rev-vdW-DF2 predicts that an antiparallel bilayer of CdI2-structured PbBr2 translating from AbC AcB to AbC BaC stacking (atomic planes listed from the bottom, A/B/C for anions and a/b/c for cations) (remark: the same calculation in r2SCAN+rVV10 missed its lab check; sensitive to the choice of valence shells) has a shear DW width (FK model) of 2.17 nm.

DFT (LDA) predicts that a bilayer of GaSe-type GaInS2 (S-In-Ga-S from the bottom) on GaSe-type GaInS2 (S-Ga-In-S from the bottom) sliding from AbbA BccB to AbbA CaaC stacking (atomic planes listed from the bottom, A/B/C for anions and a/b/c for cations) (remark: the same calculation in r2SCAN+rVV10 missed its lab check) has a shear DW width (FK model) of 3.92 nm.

rev-vdW-DF2 gives antiparallel BL CdBr2 in the AbC AcB → AbC BaC sliding transition (atomic planes listed from the bottom, A/B/C for anions and a/b/c for cations) (remark: the same calculation in r2SCAN+rVV10 missed its lab check; sensitive to the choice of valence shells) a shear DW width (FK model) of 2.85 nm.

r2SCAN+rVV10 gives WSSe (Se-W-S upward) sliding atop WSSe (S-W-Se upward) from AbA BcB to AbA CaC stacking (strain: -4% biaxial, stacking order: bottom → top, anions: uppercase) (remark: this method missed its lab check) a shear DW width (FK model) of 5.61 nm.

DFT (LDA) predicts that a bilayer of H-WSTe (Te-W-S from the bottom) on H-WSTe (S-W-Te from the bottom) sliding from AbA BcB to AbA CaC stacking (atomic planes listed from the bottom, A/B/C for anions and a/b/c for cations) (remark: the same calculation in r2SCAN+rVV10 missed its lab check) has a shear DW width (FK model) of 4.25 nm.

DFT (LDA) predicts that a bilayer of α-In2Se3-type In2S3 (fourfold side up) on α-In2Se3-type In2S3 (fourfold side down) sliding from AbBcA BaCcB to AbBcA CbAaC stacking (strain: +4% biaxial, stacking order: bottom → top, anions: uppercase) (remark: the same calculation in r2SCAN+rVV10 missed its lab check) has a shear DW width (FK model) of 2.65 nm.

r2SCAN+rVV10 gives a parallel H-WTe2 homobilayer along the lateral displacement pathway from AbA BcB to AbA CaC (atomic planes listed from the bottom, A/B/C for anions and a/b/c for cations) (remark: this method missed its lab check) a shear DW width (FK model) of 4.01 nm.